DFT results

## perovskite SrHfO3 with 2 N for O and 1 O vacancy in 8 formula units, lowest arrangement found, stress-free, space group P1
r2SCAN+rVV10 results
remark: not checked against measurements
fractional contribution of nitrogen to the valence band edge: 0.50
fractional contribution of oxygen to the valence band edge: 0.35
fractional contribution of hafnium to the valence band edge: 0.07
fractional contribution of strontium to the valence band edge: 0.07
Hf character of the CBM: 0.50
Sr character of the CBM: 0.21

## perovskite CaTiO3 with 2 N for O and 1 O vacancy in 8 formula units, lowest arrangement found, stress-free, space group P1
r2SCAN+rVV10 results
remark: not checked against measurements
fractional contribution of nitrogen to the valence band edge: 0.45
fractional contribution of oxygen to the valence band edge: 0.41
fractional contribution of titanium to the valence band edge: 0.10
Ti character of the CBM: 0.95